| formula | symmetry | case | theory | calculated energy gap between occupied and unoccupied states [eV] |
|---|---|---|---|---|
| tetragonal Ga4NAs2Sb | I-4 | - | DFT-r2SCAN | 0.000 |
| rhombohedral K2MgC2O6 | R-3m | point defect Ga_Mg, substituted fraction x = 1/4 | DFT (LDA) | 0.080 |
| triclinic Sc2Cu2Hf2AsS7 | P1 | near configuration | WC | 0.000 |
| SnGe11 | P-4m2 | P substituting for Ge (site 1 of 6), 1 in 44 | vdW-DF3-opt2 | 0.000 |